DFT results

Within r2SCAN meta-GGA, monoclinic Pt3Zn8 (C2/m, No. 12) is found to have a first-neighbor distance r(Zn–Zn) of 2.59 Å and a closest Pt–Zn contact distance of 2.64 Å.
Within r2SCAN+U, trigonal LiSrUBr6 (P-31c, No. 163) is found to have an energy offset ΔE to the next same-spin valence band of 0.00 eV and an E_VBM − E_VBM(opposite spin) of 2.31 eV.
Within r2SCAN+U, orthorhombic CrPaSb2O8 (Cmmm, No. 65) is found to have a density of states at the Fermi energy of 0.089 per eV per atom.
cubic Na3Co(CO3)2Cl (Fd-3, No. 203) was studied in r2SCAN+U, where its bulk modulus divided by modulus of rigidity equals 1.79, its longitudinal sound velocity equals 5.91 km s⁻¹, its S-wave velocity VS equals 3.34 km s⁻¹, its average elastic wave velocity vm equals 3.72 km s⁻¹, its Debye temperature θD equals 469 K and its lower limit of lattice thermal conductivity equals 1.3 W m-1 K-1.
Within HSE06 hybrid DFT, LiTl2AgSe2 (Ibam) is found to have a computed band gap of 1.21 eV.
Within r2SCAN+rVV10, orthorhombic Cs2NaCdAs2 (Ibam, No. 72) is found to have a closest Cd–As contact distance of 2.75 Å, a closest Na–As contact distance of 2.98 Å and a closest Cs–As contact distance of 3.64 Å.
Within r2SCAN + spin-orbit coupling, rhombohedral AgAsS2O8 (R-3, No. 148) is found to have a spin splitting of the valence band of 0.00 meV, an α (VB spin splitting) of 0.00 eV Å, a spin-orbit-induced spin splitting in the conduction band of 0.00 meV and a linear spin-splitting coefficient of the conduction band of 0.00 eV Å.
tetragonal FePt12Ga3 (P4/mmm, No. 123) was studied in r2SCAN meta-GGA, where its number of electrons in occupied 3d states per Fe atom equals 6.3, its normalized first moment of the occupied Fe 3d projected density of states about EF equals -4.17 eV, its number of electrons in occupied 5d states per Pt atom equals 8.9, its normalized first moment of the occupied Pt 5d projected density of states about EF equals -3.51 eV, its number of electrons in occupied 4s states per Ga atom equals 1.3 and its normalized first moment of the occupied Ga 4s projected density of states about EF equals -6.78 eV.
K3Fe(PO4)2 (P-3m1) was studied in r2SCAN+U, where its V/N equals 13.5 Å3/atom.
Within r2SCAN+rVV10, the 121Sb Mössbauer effect in monoclinic La6Sb2TeS3 (C2/m, No. 12) is found to have a Sb IS vs. InSb of 1.16 mm/s, a nuclear quadrupole coupling constant of antimony of 0.37 mm/s, a main component Vzz of the EFG tensor at Sb of -0.85 ×10²¹ V/m² and an antimony electric field gradient (EFG) asymmetry parameter of 0.21.
Within r2SCAN+rVV10, monoclinic La2Cl3 (C2/m, No. 12) is found to have a number of electrons in occupied 5d states per La atom of 1.8, an occupied La 5d band center relative to the valence band maximum of -2.62 eV, a number of electrons in occupied 4f states per La atom of 0.1, an occupied La 4f band center relative to the valence band maximum of -3.21 eV, a number of electrons in occupied 3p states per Cl atom of 5.3 and an occupied Cl 3p band center relative to the valence band maximum of -5.87 eV.
Within r2SCAN meta-GGA, orthorhombic SnTeO4 (Pnc2, No. 30) is found to have a computed band gap of 2.23 eV.